{"formula": "Zr-Ti-Zn compound Zr₄TiZn", "sg": "#123", "xc": "MACE-MPA-0 (machine-learned potential)", "remark": "doubtful: it relaxed to a cell whose proportions differ from the given one's by over 8%", "C44 [GPa]": 59.42, "Poisson's ratio (Voigt–Reuss–Hill average)": 0.362, "longitudinal sound speed in the polycrystalline material [km s⁻¹]": 4.595, "aggregate shear-wave velocity VS [km s⁻¹]": 2.138, "Debye temperature from elastic constants [K]": 260.5}
{"formula": "rubidium lithium scandium antimonide (RbLi₂ScSb₂)", "sg": "#164", "xc": "MACE-MPA-0 (machine-learned potential)", "C44 [GPa]": 15.10, "Poisson's ratio (Voigt–Reuss–Hill average)": 0.193, "longitudinal sound speed in the polycrystalline material [km s⁻¹]": 3.589, "aggregate shear-wave velocity VS [km s⁻¹]": 2.213, "Debye temperature from elastic constants [K]": 241.0}
{"formula": "ruthenium palladium arsenide (RuPdAs)", "sg": "#216", "xc": "SOGGA", "C44 [GPa]": 63.32, "Poisson's ratio (Voigt–Reuss–Hill average)": 0.332, "longitudinal sound speed in the polycrystalline material [km s⁻¹]": 5.594, "aggregate shear-wave velocity VS [km s⁻¹]": 2.805, "Debye temperature from elastic constants [K]": 376.5}
{"formula": "Au2In3Sn", "sg": "R3m", "xc": "PET-OMAD-S (machine-learned potential)", "C44 [GPa]": 12.63, "Poisson's ratio (Voigt–Reuss–Hill average)": 0.414, "longitudinal sound speed in the polycrystalline material [km s⁻¹]": 2.895, "aggregate shear-wave velocity VS [km s⁻¹]": 1.107, "Debye temperature from elastic constants [K]": 130.3}